Calculated properties

Q: What does r2SCAN+rVV10 give for AsPO<sub>4</sub> (space group P2<sub>1</sub>/m, no. 11)?
A: The nearest neighbours (P–O) is 1.51 Å and the nearest neighbours (As–O) is 1.80 Å.

Task: estimate the r2SCAN+rVV10 result for K<sub>6</sub>AgBr<sub>5</sub> (space group C2/m, no. 12).
Answer: mean electron effective mass 1.30 m_e

Q: What does r2SCAN+rVV10 give for Cs<sub>2</sub>PbZn<sub>2</sub>Te<sub>4</sub> (space group C2/m, no. 12)?
A: The electrons per atom (filled shells, Cs 5p) is 6.0, the band centre from the valence band top (filled shells, Cs 5p) is -8.86 eV, the electrons per atom (filled shells, Pb 6s) is 2.0, the band centre from the valence band top (filled shells, Pb 6s) is -7.23 eV, the electrons per atom (filled shells, Pb 6p) is 1.8 and the electrons per atom (filled shells, Zn 3d) is 10.

Q: What does r2SCAN give for Ba<sub>5</sub>Au<sub>4</sub> (space group P2<sub>1</sub>/c, no. 14)?
A: The mean Bader basin volume (Ba) is 31.8 Å³ and the mean Bader basin volume (Au) is 41.5 Å³.

Task: estimate the r2SCAN result for Fe<sub>3</sub>Co<sub>4</sub>Ge (space group P4/mmm, no. 123).
Answer: states at the Fermi level 0.24 per eV per atom

Task: estimate the r2SCAN result for Sr<sub>2</sub>Rh<sub>3</sub>Zn (space group R-3m, no. 166).
Answer: states at the Fermi level 0.53 per eV per atom

Q: What does r2SCAN+rVV10 give for La8GeSe3S4 (space group R-3m)?
A: The interband ε2 (3 eV) is 4.1 and the interband ε2 (5 eV) is 5.9.

Task: estimate the r2SCAN result for Zr<sub>3</sub>Pd<sub>2</sub>CuAl<sub>3</sub> (space group P-62m, no. 189).
Answer: formation energy -0.67 eV/atom